First-principles data

| formula | space group | functional | result |
|---|---|---|---|
| AgVOF4 | #14 | r2SCAN shifted to the HSE06 gap | index of refraction at 589 nm for light polarized 28° from the c-axis 1.90; index of refraction for b-polarized light (589 nm) 2.01; principal refractive index at 589 nm (37° from a) 2.02 |
| xilingolite (Pb3Bi2S6) | - | r2SCAN+rVV10 | elastic modulus c46 0.5 GPa |